When tetragonal MnGe2O6 (P4_2/mnm) is calculated with r²SCAN, the volume per atom is 9.3 Å³ per atom.